Relaxed structures from a DFT study of one Ar atom in amorphous Y2Si2O7

They can include metastable forms, forms that only their symmetry keeps from distorting, and reference structures, such as a clean host or a free molecule. Many lattices were held, and may come from another functional. Learned potentials proposed many of the starting structures, and made any amorphous part.

A cell of the film with one added Ar (1 Ar, 70 O, 20 Si and 20 Y atoms), relaxed in r2SCAN+rVV10:
111
Lattice="11.143 0.1058 -0.0613 0.1051 11.2073 -0.0547 -0.059 -0.0543 11.3881" pbc="T T T"
O 6.753 6.315 -0.037
Ar 5.199 10.817 0.012
O 10.955 0.272 0.092
O 3.337 1.708 0.077
Y 4.844 4.693 0.131
Si 10.188 7.13 0.052
O 10.316 5.577 0.474
O 7.688 1.212 0.814
Y 2.302 8.146 0.898
O 8.097 3.894 0.955
O 2.036 5.889 1.026
O 1.036 2.262 1.178
O 5.628 2.841 1.232
O 9.912 8.175 1.289
O 6.068 8.413 1.342
Si 2.67 2.12 1.438
Si 7.221 2.645 1.446
Y 9.343 10.93 1.377
Si 6.558 6.831 1.488
O 3.126 3.681 1.838
Y 10.236 3.722 1.753
O 5.45 5.833 2.102
O 3.709 9.352 2.181
Si 2.226 4.993 2.358
O 7.913 6.874 2.407
Si 5.288 9.273 2.517
O 3.037 1.113 2.649
O 9.596 1.711 2.595
Si 9.055 7.99 2.678
O 0.803 4.456 2.904
O 1.281 8.309 2.942
O 8.492 9.477 2.944
O 5.894 10.698 3.012
O 0.216 10.968 3.079
O 7.2 2.849 3.151
Y 5.095 1.677 3.311
O 2.978 5.771 3.509
Y 2.234 10.348 3.69
Si 10.405 1.03 3.816
O 9.384 4.372 3.78
O 10.092 7.458 3.802
O 5.518 8.272 3.821
Si 7.973 3.803 4.32
Y 4.892 5.473 4.307
Si 0.453 7.869 4.26
O 0.23 2.09 4.56
O 4.305 3.199 4.608
Y 7.542 10.406 4.765
O 9.447 0.319 4.928
Y 0.168 4.613 4.985
O 6.962 4.893 4.957
O 6.159 1.186 5.247
O 1.041 6.648 5.194
O 2.328 0.57 5.34
O 3.378 8.963 5.311
O 0.588 9.119 5.336
Si 4.938 8.51 5.352
O 8.319 2.717 5.499
Si 1.325 1.717 5.774
O 2.003 3.24 5.942
O 8.818 9.013 5.868
O 5.065 7.04 5.972
O 5.817 9.684 6.008
Si 3.712 3.283 6.135
Si 7.159 1.935 6.294
O 4.24 4.735 6.575
Y 2.034 7.946 6.726
Y 10.471 10.573 6.723
O 10.395 4.065 6.799
O 9.913 6.653 6.854
O 0.39 1.266 7.007
Si 8.945 8 7.119
O 7.554 0.679 7.232
O 3.95 2.091 7.192
O 6.494 3.107 7.272
Y 6.233 5.596 7.318
Y 5.292 11.178 7.556
Si 9.806 5.265 7.715
O 7.532 7.509 7.699
O 1.248 9.643 8.101
O 8.279 5.03 8.161
O 9.814 8.883 8.156
O 2.458 6.497 8.431
Y 10.348 2.428 8.51
O 3.607 8.714 8.54
O 3.29 -0.008 8.793
O 9.844 0.318 8.799
Si 6.571 2.881 8.913
O 5.293 6.797 8.926
O 6.495 10.054 8.965
O 10.656 5.014 9.102
Si 2.558 9.893 9.084
Si 3.765 7.18 9.178
O 5.686 1.587 9.297
O 8.126 2.604 9.322
Y 3.242 2.127 9.41
O 6.12 4.227 9.665
Y 7.764 0.345 9.753
O 1.041 1.811 9.798
Y 7.084 8.17 9.779
Y 10.813 9.766 9.896
O 3.131 4.189 10.163
Y 1.456 5.488 10.222
O 8.971 7.091 10.324
Y 8.463 4.811 10.424
O 2.027 9.646 10.581
O 3.471 7.043 10.76
O 8.724 9.901 10.843
O 0.385 7.543 10.881
O 10.169 2.784 10.965
Si 0.24 1.615 11.204

A cell of the film with one added Ar (1 Ar, 70 O, 20 Si and 20 Y atoms), relaxed in r2SCAN+rVV10:
111
Lattice="11.143 0.1058 -0.0613 0.1051 11.2073 -0.0547 -0.059 -0.0543 11.3881" pbc="T T T"
O 10.715 0.257 0.014
Y 4.771 4.86 0.052
O 6.692 6.332 0.06
Si 10.211 7.165 0.111
O 3.394 1.403 0.176
O 7.542 1.271 0.526
O 10.316 5.594 0.517
Ar 1.912 9.873 0.672
O 8.088 3.865 0.957
O 1.991 5.463 1.059
O 1.03 2.038 1.181
O 5.565 3.071 1.222
O 6.272 8.682 1.183
Si 7.115 2.63 1.3
O 9.989 8.248 1.332
Y 9.053 10.976 1.272
Si 2.641 1.794 1.494
Si 6.574 7.047 1.506
Y 10.228 3.623 1.701
Y 3.059 7.375 1.918
O 3.1 3.299 2.083
O 5.237 6.383 2.168
Si 2.166 4.61 2.41
O 7.942 6.999 2.395
O 4.013 9.354 2.423
Si 5.604 9.548 2.466
O 9.718 1.518 2.551
O 3.043 0.856 2.748
Si 9.126 8.083 2.719
O 6.137 11.033 2.78
O 7.259 2.427 2.968
O 0.746 4.222 3.016
O 8.604 9.586 2.973
O 1.435 8.139 3.147
O 2.972 5.633 3.343
O 0.447 10.845 3.291
Y 4.94 1.895 3.367
O 9.301 4.179 3.653
O 6.164 8.638 3.745
Si 10.507 0.889 3.826
O 10.117 7.518 3.869
Y 2.38 10.221 3.894
Si 7.883 3.539 4.059
O 6.746 4.599 4.316
Y 4.892 5.554 4.347
Si 0.507 7.742 4.413
O 0.245 2.017 4.579
O 4.185 3.423 4.784
O 3.826 7.989 4.827
Y 7.585 10.544 4.769
O 9.536 0.268 4.98
Y 11.053 4.565 4.955
O 0.975 6.384 5.213
Si 5.373 8.371 5.181
O 5.88 1.297 5.296
O 2.454 0.637 5.439
O 8.146 2.64 5.395
O 0.838 8.908 5.526
Si 1.346 1.725 5.805
O 5.937 6.979 5.777
O 1.819 3.346 5.942
O 8.719 9.066 5.93
O 5.77 9.738 5.909
Si 3.466 3.649 6.233
Si 6.933 2.057 6.282
O 3.793 5.264 6.484
Y 2.524 7.298 6.567
O 9.666 6.602 6.763
Y 10.627 10.468 6.756
O 10.123 4.005 6.853
O 0.419 1.252 7.03
O 7.325 0.805 7.222
O 6.403 3.325 7.222
Si 8.854 8.022 7.157
O 3.381 9.191 7.224
O 3.782 2.651 7.42
Y 5.18 11.148 7.452
Si 9.647 5.282 7.734
Y 6.133 5.892 7.665
O 7.488 7.674 7.939
O 9.893 8.788 8.117
O 8.134 5.176 8.27
Y 10.315 2.366 8.499
O 1.09 9.866 8.467
Si 2.69 9.892 8.516
O 3.226 0.144 8.633
O 9.685 0.3 8.689
O 2.464 6.777 8.752
Si 6.492 3.034 8.865
O 6.28 10.17 9.021
O 10.571 5.092 9.079
O 5.11 7.198 9.087
O 5.617 1.738 9.258
O 8.05 2.741 9.278
Y 3.254 2.101 9.543
Y 7.628 0.458 9.625
O 6.016 4.392 9.617
Si 3.63 7.489 9.673
O 1.017 1.725 9.817
O 3.274 9.059 9.812
Y 10.641 9.667 9.909
Y 6.995 8.4 9.997
O 3.069 4.18 10.214
Y 1.358 5.519 10.301
Y 8.443 4.911 10.486
O 8.896 7.181 10.484
O 0.352 7.527 10.819
O 8.508 9.938 10.758
O 10.184 2.802 10.951
Si 0.177 1.542 11.182
O 3.566 6.859 11.167

A cell of the film with one added Ar (1 Ar, 70 O, 20 Si and 20 Y atoms), relaxed in r2SCAN+rVV10:
111
Lattice="11.143 0.1058 -0.0613 0.1051 11.2073 -0.0547 -0.059 -0.0543 11.3881" pbc="T T T"
O 6.741 6.327 -0.038
O 10.908 0.2 0.119
Y 4.855 4.773 0.145
Si 10.196 7.116 0.074
O 3.429 1.48 0.216
O 10.381 5.554 0.45
O 7.663 1.22 0.752
O 8.149 3.891 0.907
Y 2.296 8.153 0.917
O 2.116 5.883 1.103
O 1.064 2.151 1.194
O 5.659 2.922 1.189
O 9.925 8.158 1.312
O 6.087 8.477 1.257
Si 7.241 2.664 1.394
Y 9.275 10.883 1.361
Si 2.685 2.017 1.503
Si 6.545 6.884 1.471
Y 10.253 3.655 1.718
O 3.133 3.591 1.868
O 5.402 5.937 2.101
O 3.725 9.4 2.121
Si 2.254 4.913 2.392
O 7.892 6.881 2.394
Si 5.308 9.341 2.436
O 9.601 1.637 2.556
Si 9.056 7.969 2.693
O 3.017 1.085 2.787
O 0.793 4.401 2.851
O 5.96 10.759 2.855
O 1.309 8.218 2.986
O 8.481 9.449 2.95
O 7.244 2.832 3.098
O 0.195 10.856 3.056
Y 5.144 1.664 3.225
O 2.962 5.599 3.625
Y 2.219 10.27 3.697
Si 10.398 0.936 3.777
O 9.432 4.299 3.758
O 10.077 7.418 3.813
O 5.556 8.394 3.774
Si 8.01 3.757 4.302
Y 4.947 5.41 4.286
Si 0.442 7.797 4.29
O 0.254 1.968 4.502
O 4.492 3.155 4.601
Y 7.505 10.369 4.75
O 9.429 0.265 4.904
Y 0.223 4.504 4.947
O 7.017 4.866 4.921
O 6.19 1.139 5.188
O 1.003 6.576 5.241
Si 4.941 8.486 5.311
O 3.357 8.83 5.289
O 2.283 0.363 5.429
O 0.559 9.056 5.357
O 8.325 2.662 5.481
Si 1.351 1.607 5.716
O 2.119 3.084 5.656
O 5.182 7.006 5.873
O 8.771 9.011 5.882
O 5.759 9.679 6.016
Si 3.79 3.204 6.074
Si 7.15 1.895 6.27
O 4.217 4.694 6.539
Y 10.456 10.576 6.718
O 10.341 4.088 6.769
Y 1.987 7.93 6.76
O 9.86 6.681 6.883
O 0.389 1.305 6.979
Si 8.898 8.016 7.146
O 7.507 0.645 7.24
O 3.963 2.049 7.187
O 6.488 3.079 7.241
Y 6.194 5.61 7.332
Y 5.265 11.16 7.583
Si 9.742 5.27 7.694
O 7.49 7.555 7.762
Ar 1.728 3.951 8.033
O 8.209 5.045 8.125
O 1.225 9.655 8.109
O 9.786 8.911 8.159
Y 10.391 2.415 8.541
O 2.402 6.537 8.533
O 3.582 8.727 8.548
O 3.28 -0.006 8.818
O 9.834 0.328 8.797
Si 6.578 2.897 8.887
O 5.242 6.798 8.928
O 10.535 5.037 9.124
Si 2.533 9.906 9.097
O 6.377 10.096 9.119
Si 3.733 7.212 9.225
O 5.699 1.606 9.315
O 8.134 2.63 9.306
Y 3.343 2.055 9.58
O 6.093 4.243 9.624
Y 7.742 0.368 9.765
O 1.106 1.649 9.84
Y 7.058 8.211 9.842
Y 10.793 9.746 9.894
Y 1.414 5.459 10.348
O 3.101 4.119 10.387
Y 8.449 4.846 10.385
O 8.962 7.107 10.37
O 2.002 9.636 10.589
O 3.495 7.057 10.815
O 8.678 9.877 10.826
O 10.242 2.729 10.944
O 0.395 7.529 10.906
Si 0.27 1.512 11.219

A cell of the film with one added Ar (1 Ar, 70 O, 20 Si and 20 Y atoms), relaxed in r2SCAN+rVV10:
111
Lattice="11.143 0.1058 -0.0613 0.1051 11.2073 -0.0547 -0.059 -0.0543 11.3881" pbc="T T T"
O 6.812 6.34 0.019
Si 10.217 7.114 -0.01
O 3.177 1.522 0.214
Y 5.005 4.736 0.156
O 10.182 5.577 0.485
O 7.685 1.138 0.709
O 8.017 3.853 0.94
O 1.769 5.63 0.872
Y 2.346 7.874 1.051
O 5.588 2.737 1.188
O 0.973 2.396 1.267
O 10.026 8.121 1.286
O 6.06 8.439 1.33
Y 9.513 10.935 1.32
Si 7.197 2.55 1.387
Si 2.582 2.103 1.549
Si 6.602 6.87 1.54
Y 10.191 3.794 1.792
O 3.104 3.648 1.963
O 5.548 5.836 2.183
O 3.68 9.343 2.196
Si 2.14 4.976 2.293
O 9.479 1.766 2.435
O 7.958 6.933 2.442
Si 5.259 9.334 2.46
Si 9.149 7.997 2.663
O 2.953 1.124 2.772
O 8.594 9.493 2.877
O 5.873 10.787 2.855
O 0.771 4.586 3.048
O 1.24 8.408 3.013
O 0.137 11.069 3.008
O 7.118 2.808 3.104
O 2.997 6.073 3.077
Y 5.043 1.71 3.299
Si 10.272 1.135 3.69
O 9.174 4.509 3.694
Y 2.16 10.418 3.68
O 5.589 8.452 3.839
O 10.146 7.436 3.853
Si 7.816 3.83 4.24
O 0.064 2.3 4.28
Y 4.671 5.421 4.278
Si 0.476 7.97 4.362
O 4.151 3.168 4.635
Y 7.431 10.376 4.603
O 9.251 0.386 4.714
O 6.765 4.882 4.889
Y 10.957 5.078 4.892
O 6.15 1.172 5.222
O 1.134 6.738 5.241
O 1.953 0.667 5.289
Si 4.91 8.572 5.34
O 3.367 9.085 5.343
O 8.257 2.799 5.429
O 0.538 9.194 5.452
Si 1.012 1.905 5.584
O 8.733 9.052 5.792
O 4.91 7.059 5.903
O 1.877 3.254 6.01
O 5.828 9.669 6.077
Si 7.187 1.909 6.238
Si 3.595 3.231 6.193
O 10.945 1.611 6.536
O 4.156 4.711 6.557
Y 10.159 10.736 6.603
O 10.307 4.175 6.745
O 9.839 6.687 6.782
Y 2.167 7.926 6.831
O 7.706 0.651 7.134
Si 8.914 8.073 7.068
Y 6.207 5.566 7.175
O 3.958 2.08 7.267
O 6.515 3.055 7.265
O 7.496 7.561 7.632
Si 9.714 5.328 7.707
Y 5.45 11.087 7.715
Ar 1.719 0.69 7.99
O 9.85 8.959 8.055
O 8.191 5.096 8.151
Y 10.381 2.523 8.445
O 1.637 9.37 8.402
O 2.552 6.412 8.549
O 10.018 0.36 8.767
Si 6.683 2.845 8.898
O 3.971 8.509 8.886
O 5.384 6.48 8.972
O 10.574 5.02 9.071
O 6.68 10.039 9.102
O 8.258 2.588 9.205
O 3.814 10.953 9.212
O 5.851 1.524 9.315
Si 3.893 6.925 9.352
Si 2.913 9.644 9.451
Y 3.49 2.031 9.618
Y 7.053 8.046 9.748
Y 7.957 0.342 9.821
O 6.254 4.097 9.787
Y 11.008 9.748 9.839
O 1.103 2.439 9.916
Y 1.48 5.164 10.139
O 3.363 4.102 10.191
O 8.983 7.112 10.268
Y 8.478 4.774 10.436
O 0.434 7.435 10.81
O 9.009 9.923 10.837
O 2.24 9.428 10.887
O 10.079 2.82 11.034
O 3.678 6.77 10.953
Si 0.278 1.815 11.205
O -0.02 0.237 11.379

A cell of the film (70 O, 20 Si and 20 Y atoms), relaxed in r2SCAN+rVV10:
110
Lattice="11.1059 0.0941 0.065 0.0935 11.8725 0.4058 0.0668 0.4114 10.7812" pbc="T T T"
O 9.553 2.585 0.606
O 4.821 3.94 0.64
Si 3.201 4.087 0.627
O 8.611 8.967 0.635
O 8.694 6.233 0.749
O 0.063 7.157 0.794
O 2.325 2.765 1.01
O 6.94 1.86 1.139
Si 8.109 2.976 1.094
Si 10.286 5.896 1.124
O 4.322 10.143 1.065
O 0.827 0.497 1.189
Si 5.186 11.462 1.483
Y 6.389 5.396 1.582
Si 1.078 10.745 1.644
O 2.702 5.283 1.669
Si 3.15 6.878 1.739
O 6.744 11.133 1.75
O 10.892 9.901 2.002
O 4.752 7.04 2.086
Y 8.741 10.481 2.307
O 4.598 0.334 2.462
O 7.955 3.845 2.468
Y 2.447 1.025 2.711
O 10.309 5.58 2.679
O 2.281 7.851 2.717
O 9.1 0.671 2.768
O 2.109 10.647 2.888
Y 6.786 0.956 3.139
Y 0.127 7.492 3.244
O 9.151 8.596 3.4
O 5.279 4.807 3.471
O 7.404 6.501 3.472
O 0.242 2.065 3.64
O 3.325 2.822 3.689
Si 9.966 1.304 3.999
O 1.343 5.709 4.091
Si 4.699 3.544 4.24
Y 9.053 4.536 4.276
Si 8.337 7.552 4.287
Y 3.005 9.362 4.373
O 7.323 10.842 4.449
O 5.714 2.28 4.525
Y 5.356 6.863 4.496
O 5.148 9.211 4.561
O 8.866 2.238 4.813
Y 1.507 3.627 4.792
O 9.454 6.727 5.118
O 3.331 7.19 5.156
O 2.819 11.726 5.245
Si 6.509 9.755 5.292
Si 1.872 6.511 5.403
O 7.34 8.305 5.354
O 10.446 11.902 5.355
O 0.815 7.77 5.518
O 4.205 3.928 5.747
O 7.534 4.436 5.849
O 10.705 4.157 5.916
Y 4.28 1.661 6.233
O 1.99 2.178 6.436
O 1.976 5.294 6.482
O 5.599 6.184 6.601
O 2.531 9.594 6.668
Si 2.368 11.268 6.73
O 6.206 10.188 6.819
Y 7.97 2.465 6.918
Si 10.441 11.436 6.898
Si 6.909 5.346 7.048
O 6.166 0.85 7.103
Y 10.002 7.815 7.141
O 9.906 9.955 7.096
O 0.885 11.467 7.336
O 9.502 0.689 7.404
Si 10.842 4.4 7.501
Y 3.865 5.15 7.626
O 8.039 6.326 7.653
O 3.441 11.897 7.744
Si 2.095 2.445 8.031
O 9.482 3.721 8.129
O 6.392 4.186 8.122
O 10.843 5.934 8.088
O 2.962 7.189 8.085
Si 2.411 8.709 8.088
Si 6.391 11.177 8.118
O 3.694 2.854 8.207
O 0.945 3.602 8.34
O 0.845 8.513 8.618
O 7.871 10.976 8.779
O 7.809 1.677 9.089
O 3.239 9.563 9.134
O 1.707 1.408 9.197
O 5.43 10.753 9.317
Si 8.799 12.212 9.296
Y 8.902 5.404 9.406
O 9.276 7.902 9.399
Y 1.427 6.564 9.773
O 2.898 4.966 9.867
Y 3.322 11.64 9.941
Y 5.943 2.79 9.988
Y 10.775 9.702 10.418
O 9.837 11.727 10.403
Y 4.867 8.919 10.523
O 4.763 1.056 10.64
O 6.707 7.623 10.573
Y 0.508 2.639 10.697
O 7.476 4.411 10.744
Si 8.266 8.041 10.674
O 10.904 5.268 10.787
O 1.567 10.649 10.945
O 3.048 7.705 10.959

A cell of the film with one added Ar (1 Ar, 70 O, 20 Si and 20 Y atoms), relaxed in r2SCAN+rVV10:
111
Lattice="11.1059 0.0941 0.065 0.0935 11.8725 0.4058 0.0668 0.4114 10.7812" pbc="T T T"
O 9.555 2.615 0.608
O 4.832 3.936 0.644
Si 3.213 4.081 0.607
O 8.671 8.956 0.672
O 8.735 6.202 0.762
O 0.083 7.144 0.793
O 2.329 2.757 0.956
O 6.948 1.874 1.132
Si 8.108 2.997 1.085
Si 10.326 5.872 1.128
O 4.308 10.189 1.096
O 0.821 0.497 1.193
Si 5.198 11.499 1.487
Y 6.388 5.397 1.594
O 2.688 5.271 1.65
Si 1.077 10.746 1.663
O 6.757 11.15 1.715
Si 3.123 6.867 1.75
O 10.898 9.897 2.032
O 4.72 7.04 2.115
Y 8.737 10.477 2.338
O 4.627 0.368 2.471
O 7.955 3.851 2.469
O 9.128 0.672 2.743
Y 2.453 1.033 2.69
O 10.34 5.57 2.686
O 2.266 7.85 2.728
O 2.116 10.656 2.899
Y 6.814 0.997 3.134
Y 0.118 7.498 3.253
O 9.155 8.596 3.443
O 5.271 4.807 3.479
O 7.385 6.533 3.486
O 0.251 2.076 3.636
O 3.304 2.847 3.588
Si 9.989 1.294 3.982
O 1.355 5.717 4.101
Si 4.658 3.535 4.207
Y 9.1 4.507 4.271
Si 8.322 7.56 4.324
Y 5.329 6.881 4.446
Y 2.999 9.378 4.388
O 7.355 10.838 4.367
O 5.676 2.28 4.519
O 5.15 9.239 4.556
O 8.867 2.203 4.793
Y 1.548 3.632 4.806
O 9.428 6.71 5.145
O 3.324 7.208 5.188
O 2.824 11.723 5.249
Si 6.516 9.808 5.256
O 10.474 11.889 5.335
Si 1.862 6.525 5.417
O 7.335 8.349 5.391
O 0.796 7.778 5.522
O 4.064 3.887 5.69
O 7.595 4.349 5.826
O 10.721 4.141 5.919
Y 4.281 1.661 6.246
O 1.964 2.147 6.437
O 5.599 6.002 6.447
O 1.945 5.308 6.497
O 2.541 9.595 6.684
O 6.201 10.405 6.725
Si 2.37 11.269 6.735
Y 8.017 2.438 6.931
Si 10.448 11.419 6.878
Si 6.919 5.248 6.992
Y 9.996 7.815 7.146
O 9.891 9.944 7.062
O 6.156 0.951 7.193
O 0.883 11.444 7.337
O 9.51 0.667 7.389
Si 10.855 4.403 7.502
Y 3.843 5.131 7.597
O 8.004 6.257 7.631
O 3.439 11.898 7.752
Si 2.082 2.433 8.025
O 9.506 3.716 8.142
O 6.387 4.112 8.077
O 10.836 5.938 8.091
O 2.923 7.186 8.073
Ar 5.802 8.073 8.14
Si 2.4 8.715 8.107
Si 6.377 11.252 8.131
O 3.676 2.855 8.192
O 0.96 3.613 8.344
O 0.829 8.519 8.629
O 7.857 10.986 8.767
O 7.862 1.671 9.115
O 1.689 1.397 9.189
O 3.227 9.56 9.163
O 5.416 10.796 9.319
Si 8.82 12.195 9.292
Y 8.913 5.409 9.404
O 9.194 7.881 9.399
O 2.942 4.983 9.846
Y 1.447 6.556 9.77
Y 3.316 11.648 9.949
Y 5.962 2.779 9.966
Y 10.801 9.692 10.443
O 9.87 11.7 10.378
O 4.756 1.081 10.642
Y 4.858 8.947 10.611
Y 0.5 2.632 10.688
O 7.472 4.426 10.732
Si 8.28 8.027 10.748
O 10.945 5.253 10.786
O 6.711 7.651 10.797
O 3.047 7.712 10.973
O 1.574 10.646 10.969

A cell of the film with one added Ar (1 Ar, 70 O, 20 Si and 20 Y atoms), relaxed in r2SCAN+rVV10:
111
Lattice="11.1059 0.0941 0.065 0.0935 11.8725 0.4058 0.0668 0.4114 10.7812" pbc="T T T"
O 9.531 2.659 0.548
Si 3.187 4.067 0.614
O 4.806 3.925 0.657
O 8.744 6.232 0.745
O 8.806 9.016 0.671
O 0.095 7.161 0.789
O 2.311 2.739 0.973
O 6.95 1.877 1.123
Si 8.09 3.017 1.066
Si 10.332 5.893 1.122
O 4.304 10.213 1.133
O 0.816 0.498 1.216
Si 5.214 11.514 1.505
Y 6.391 5.426 1.621
O 2.668 5.267 1.651
Si 1.102 10.753 1.693
Si 3.114 6.86 1.757
O 6.766 11.142 1.765
O 4.709 7.028 2.126
O 10.928 9.907 2.07
Y 8.757 10.477 2.365
O 4.643 0.41 2.47
O 7.951 3.862 2.454
O 9.125 0.675 2.725
Y 2.469 1.042 2.692
O 10.326 5.59 2.678
O 2.266 7.857 2.73
O 2.148 10.672 2.921
Y 6.826 1.001 3.154
Y 0.114 7.519 3.237
O 9.141 8.592 3.44
O 5.282 4.81 3.492
O 7.393 6.512 3.477
O 0.224 2.112 3.615
O 3.31 2.856 3.581
Si 9.979 1.309 3.964
O 1.334 5.718 4.074
Si 4.662 3.535 4.207
Y 9.103 4.51 4.258
Si 8.325 7.54 4.316
Y 2.994 9.359 4.399
O 5.683 2.288 4.535
Y 5.341 6.878 4.487
O 7.315 10.865 4.484
O 5.139 9.229 4.58
O 8.835 2.199 4.763
Y 1.534 3.632 4.783
O 9.433 6.707 5.148
O 3.317 7.175 5.177
Si 6.503 9.763 5.316
O 2.844 11.744 5.261
O 10.488 11.905 5.304
Si 1.839 6.524 5.389
O 7.322 8.302 5.372
O 0.8 7.796 5.493
O 4.056 3.883 5.685
O 7.588 4.389 5.798
O 10.706 4.122 5.898
Y 4.287 1.638 6.246
O 1.961 2.134 6.418
O 1.891 5.298 6.463
O 5.581 6.035 6.506
O 2.533 9.605 6.677
Si 2.361 11.278 6.733
Si 10.436 11.423 6.844
Y 7.973 2.436 6.904
O 6.203 10.159 6.855
Si 6.906 5.242 6.995
O 9.882 9.945 7.003
O 6.163 0.817 7.117
Y 9.978 7.821 7.153
O 9.479 0.665 7.341
O 0.867 11.447 7.322
Si 10.84 4.391 7.48
Y 3.769 5.1 7.542
O 7.967 6.248 7.682
O 3.428 11.891 7.764
Si 2.067 2.409 8.011
O 6.404 4.015 8.007
O 2.878 7.177 8.031
O 9.486 3.711 8.117
O 10.826 5.928 8.073
Si 2.402 8.716 8.093
Si 6.401 11.153 8.149
O 3.664 2.833 8.182
O 0.943 3.588 8.318
O 0.829 8.544 8.622
O 7.888 10.954 8.801
O 7.833 1.656 9.081
O 1.687 1.382 9.188
O 3.25 9.542 9.152
Ar 5.372 6.474 9.305
Si 8.83 12.201 9.266
Y 8.945 5.397 9.415
O 9.205 7.909 9.393
O 5.441 10.749 9.36
Y 1.447 6.571 9.775
O 2.88 4.946 9.853
Y 5.956 2.786 9.965
Y 3.334 11.649 9.951
O 9.935 11.76 10.322
Y 10.856 9.742 10.427
O 4.784 1.071 10.634
Y 0.492 2.612 10.685
O 7.439 4.46 10.725
Y 4.859 8.983 10.659
O 10.953 5.271 10.784
Si 8.344 8.101 10.768
O 6.771 7.877 10.944
O 3.041 7.715 10.982
O 1.615 10.66 11

A cell of the film with one added Ar (1 Ar, 70 O, 20 Si and 20 Y atoms), relaxed in r2SCAN+rVV10:
111
Lattice="11.1059 0.0941 0.065 0.0935 11.8725 0.4058 0.0668 0.4114 10.7812" pbc="T T T"
O 8.726 9.023 0.396
O 9.656 2.464 0.589
O 4.706 3.859 0.626
O 8.576 6.294 0.668
O 11.094 7.24 0.659
Si 3.11 3.935 0.916
Si 8.224 2.965 1.044
Si 10.162 5.935 0.968
O 0.883 0.424 1.094
O 7.037 1.866 1.188
O 4.299 10.208 1.24
O 2.311 2.625 1.46
Y 6.485 5.411 1.533
Si 1.133 10.674 1.543
Si 5.197 11.511 1.651
Si 3.042 6.728 1.769
O 10.95 9.814 1.842
Y 8.874 10.65 1.845
O 2.788 5.127 2.03
O 4.66 6.983 2.029
O 6.749 11.14 2.013
O 8.157 3.903 2.389
O 10.252 5.681 2.525
O 4.582 0.407 2.593
O 2.211 7.745 2.729
Y 2.347 0.865 2.797
O 9.156 0.455 2.889
O 2.056 10.521 2.878
O 9.022 8.757 3.133
Y 6.957 1.032 3.223
O 5.488 4.512 3.222
Y 11.071 7.688 3.154
O 7.138 6.812 3.422
O 0.325 1.843 3.758
O 3.546 2.443 3.926
Si 10.013 1.153 4.105
O 1.071 5.645 4.079
Si 8.201 7.811 4.138
Si 4.8 3.467 4.22
Y 9.302 4.551 4.209
Y 5.094 6.564 4.312
Y 2.879 9.22 4.439
O 8.86 2.134 4.76
O 5.91 2.416 4.836
Y 1.712 3.584 4.784
O 5.034 8.978 4.784
O 9.353 6.9 4.879
O 6.342 11.318 5.04
O 4.017 4.496 5.201
O 3.161 7.086 5.212
Si 1.644 6.484 5.33
O 7.567 8.794 5.303
O 2.737 11.513 5.296
O 0.706 7.839 5.395
Si 6.254 9.77 5.533
O 10.397 11.758 5.519
Y 4.524 0.845 5.621
O 7.676 4.471 5.621
O 10.81 3.976 5.82
O 1.785 5.293 6.446
O 5.729 6.189 6.389
O 2.475 2.27 6.457
Y 7.864 2.468 6.839
Si 7.056 5.375 6.806
O 2.44 9.5 6.764
Si 2.343 11.159 6.842
Y 9.895 7.828 7.036
Si 10.466 11.451 7.097
O 6.095 0.7 7.189
Y 3.85 5.309 7.21
O 6.087 9.909 7.154
Si 10.91 4.332 7.394
O 8.117 6.416 7.408
O 9.495 0.74 7.488
O 10.051 9.98 7.534
O 0.927 11.578 7.476
O 3.539 11.758 7.719
O 10.788 5.897 7.936
Si 2.427 2.641 8.037
O 9.526 3.67 7.99
O 6.738 4.222 7.958
O 2.912 7.08 8.096
O 1.012 3.554 8.238
Si 2.438 8.614 8.179
O 3.86 3.391 8.345
Si 6.357 11.073 8.295
O 0.879 8.424 8.654
Si 8.658 0.416 8.934
O 7.878 10.995 8.867
O 7.739 1.734 9.086
O 2.123 1.598 9.237
Y 8.813 5.333 9.193
O 3.323 9.452 9.189
O 9.173 7.807 9.259
Ar 5.223 6.182 9.389
O 5.472 10.718 9.575
Y 1.292 6.396 9.668
Y 5.883 2.836 9.982
Y 3.438 11.646 9.959
Y 10.804 9.703 10.19
O 2.301 4.627 10.354
O 9.765 11.809 10.492
O 10.663 5.249 10.648
Si 8.243 8.094 10.559
O 4.857 1.064 10.745
Y 0.703 2.747 10.696
O 7.505 4.38 10.712
O 6.668 7.873 10.685
Y 4.75 8.901 10.784
O 1.633 10.627 10.827
O 2.912 7.444 10.978
